Computed values

When Ba13Ta16O48 (space group Fm-3m) is calculated with r²SCAN, the shear elastic modulus is 113 GPa and the Young's modulus (Y) is 284 GPa.
We ran r²SCAN on the (11-1) surface of Li3BiZn2O6 (space group C2/m) and found that its surface energy σ is 0.78 J m⁻².
We ran DD-r2SCANH with spin-orbit coupling on Zr₃Lu₂S₉ (space group R3̄m) and found that its theoretical Eg is 2.49 eV.
We ran PBE0 on Ac₂SiO₅ (space group P2₁/c) and found that its net spin moment is 0.00 Bohr magnetons per atom.